Computed values

At the HSE06 level, tetragonal AgCuHgSiTe4 (I-4) shows a V/N of 29.9 Å3/atom. According to r²SCAN+D3(BJ), monoclinic PtPdSe4 (C2/m) ((100) in-plane biaxial strain of +0.75%) has a V/N of 20.3 Å3/atom.